Computed values

DFT (r2SCAN) gives the (110) Cu$_{2}$GaSe$_{2}$S surface (space group Cc) (Cu termination above S and, on the other side, Se termination above Cu) a γ$_{avg}$ of 0.50 J/m2 and an isotropic part of the mean tensile surface stress of 0.0 N/m.
DFT (r2SCAN) gives the (110) HfZr$_{3}$O surface (space group Pm$\bar{3}$m) (2 Zr termination above HfZrO and, on the other side, HfZrO termination above 2 Zr) a γ$_{avg}$ of 2.08 J/m2 and an isotropic part of the mean tensile surface stress of 1.7 N/m.
DFT (r2SCAN) predicts that the (10$\bar{1}$1) Ti$_{5}$C$_{4}$N surface (space group R$\bar{3}$m) (a half layer of C termination above Ti and N and, on the other side, a half layer of C termination above Ti, C, Ti, C, Ti and C) has a γ$_{avg}$ of 3.80 J/m2 and an isotropic part of the mean tensile surface stress of -1.4 N/m.
DFT (r2SCAN) predicts that the (131) Li$_{2}$Ca$_{3}$N$_{6}$ surface (space group Pmma) (2 Li termination above 2 Ca and, on the other side, 2 Ca termination above Ca) has a γ$_{avg}$ of 0.92 J/m2 and an isotropic part of the mean tensile surface stress of 0.4 N/m.